C on N's site next to C on N's site in BN in F-43m (charge +1, spin 1/2, about C2v symmetry, nucleus: N with 4 B at 1.51 to 1.59 Å, 2.74 Å from the atom with the most spin, mean of 4 alike) was studied in hybrid DFT (HSE06), where its ¹⁴N principal hyperfine coupling constant (smallest in magnitude) equals -0.01 MHz, its intermediate-magnitude principal value of the ¹⁴N hyperfine tensor equals -0.08 MHz, its A(¹⁴N) principal value (largest in magnitude) equals 4.17 MHz and its core spin-polarisation contribution to the ¹⁴N Fermi contact term equals -1.29 MHz.

An O atom occupying a N lattice site adjacent to an O atom occupying a N lattice site in 2H-AlN (charge -1, spin 1/2, about C1 symmetry, nucleus: N with 4 Al at 1.87 to 1.93 Å, 1.93 Å from the atom with the most spin) was studied in hybrid DFT (HSE06) (remark: this charge is never the stable one), where its ¹⁴N principal hyperfine coupling constant (smallest in magnitude) equals 25.3 MHz, its intermediate-magnitude principal value of the ¹⁴N hyperfine tensor equals 25.5 MHz, its A(¹⁴N) principal value (largest in magnitude) equals 30.9 MHz and its core spin-polarisation contribution to the ¹⁴N Fermi contact term equals -1.27 MHz.